Computed values

Formula & Symmetry & Case & Functional & Remark & Work function φ [eV] \\
\hline
YNiSn & P-62m & (10-10) surface, 18.7 Å film & r2SCAN meta-GGA & - & 3.26 \\
AlNi$_{5}$ & Pmmn & (0 1 0) surface plane, slab thickness = 11.1 Å & DFT-LDA & - & 4.34 \\
Ca3Ni4In4 & I-43m & (001) surface, 7.7 Å film & HSE06 hybrid DFT & - & 4.00 \\
PdTa & P4/mmm & (1 1 0) surface plane, slab thickness = 11.8 Å & mBEEF & - & 4.31 \\
GeGaSbSe & - & Al substituting for Ge in a sheet, 1 in 9 & r2SCAN meta-GGA & doubtful & 5.20 \\
AlWTi$_{2}$ & P4/mmm & (1 1 0) surface plane, slab thickness = 6.8 Å & HSE06 hybrid DFT & - & 4.72 \\
Sn$_{3}$Au$_{3}$In & R$\bar{3}$ & (10$\bar{1}$1) surface plane, slab thickness = 13.1 Å & r²SCAN+SOC & - & 4.45 \\
ZnHf$_{5}$ & P4/mmm & (1 1 0) surface plane, slab thickness = 4.4 Å & HSE06 hybrid DFT & - & 4.13 \\
AlMo & Fd$\bar{3}$m & (0 0 1) surface plane, slab thickness = 9.3 Å & r²SCAN+SOC & - & 3.98 \\
GaAg$_{2}$SrS$_{4}$ & I$\bar{4}$2m & (1 0 0) surface plane, slab thickness = 10.1 Å & r²SCAN+D3(BJ) & - & 6.20 \\
ZnZr$_{4}$Hf & P4/mmm & (1 1 0) surface plane, slab thickness = 6.6 Å & DFT (PBEsol) & - & 3.99 \\
NbMnRuIr & F-43m & (110) surface, 6.5 Å film & r2SCAN meta-GGA & - & 4.67 \\
Pd$_{8}$SbTe$_{2}$ & - & (100)-oriented film, ≈7-Å-thick layer, indices in the ordered crystal's lattice basis & optB86b-vdW & - & 4.66 \\
Nb3Br8 & - & Hf substituting for Nb in a sheet, 1 in 9 & r²SCAN+SOC & doubtful & 4.50 \\
In5Sn2 & C2/m & (001) surface, 22.1 Å film & HSE06 hybrid DFT & - & 3.94 \\
NiRu$_{4}$Zr$_{5}$ & P4/mmm & (1 1 0) surface plane, slab thickness = 9.1 Å & r²SCAN+rVV10 & - & 4.27 \\
PtSrAs & P$\bar{6}$m2 & (11$\bar{2}$0) surface plane, slab thickness = 10.6 Å & HSEsol & - & 3.89 \\
Pd2Te3 & P-3m1 & (10-10) surface, 7.1 Å film & HSE06 hybrid DFT & - & 4.80 \\
Ru$_{2}$ZrSi$_{2}$ & I4/mmm & (1 0 0) surface plane, slab thickness = 4.1 Å & vdW-DF2 & - & 4.98 \\
TiMoGe4 & - & (110) film, about 8 Å thick (on the ordered crystal's own axes), with Si for the outermost Ge & DFT (PBEsol) & - & 4.35 \\
CoZrSi & Pnma & (1 0 0) surface plane, slab thickness = 12.8 Å & r2SCAN meta-GGA & - & 4.78 \\
RuTaZr & I4mm & (1 1 0) surface plane, slab thickness = 11.3 Å & DFT (PBEsol) & - & 4.10 \\
HfZr2NbN4 & P4/mmm & (110) surface, 4.5 Å film & DFT (PBEsol) & - & 2.90 \\
Hf6In2N & P-3m1 & (0001) surface, 20.4 Å film & HSE06 hybrid DFT & - & 4.27 \\
Pd$_{3}$Pt & I4/mmm & (1 0 0) surface plane, slab thickness = 7.8 Å & DFT (PBEsol) & - & 5.36 \\
Sr2Pt3Zn6 & P-62m & (10-10) surface, 20.0 Å film & DFT (PBEsol) & - & 3.41 \\
AlGa$_{2}$MgCa & I$\bar{4}$m2 & (1 0 0) surface plane, slab thickness = 6.4 Å & HSE06 hybrid DFT & - & 3.82 \\
Al$_{5}$Mn$_{2}$V & I4/mmm & (1 0 0) surface plane, slab thickness = 5.7 Å & DFT (PBEsol) & - & 4.59 \\
AgPtLa$_{2}$Mg$_{4}$ & Amm2 & (1 1 0) surface plane, slab thickness = 7.8 Å & SCAN+rVV10 & - & 3.56 \\
Al$_{2}$Pt$_{2}$Ba & I4/mmm & (1 0 1) surface plane, slab thickness = 8.0 Å & r²SCAN+D3(BJ)+SOC & - & 4.07 \\
VTa$_{3}$ & Fm$\bar{3}$m & (1 1 0) surface plane, slab thickness = 4.5 Å & r2SCAN meta-GGA & - & 4.60 \\
SrNiSi2 & - & (11-20) film, about 10 Å thick (on the ordered crystal's own axes), with Pd for the outermost Ni & r2SCAN meta-GGA & - & 3.45 \\